Simulation summary

With DD-RSH-CAM, we obtain for cesium hexafluoroosmate(V) (R3̄m) a calculated band gap of 8.18 eV.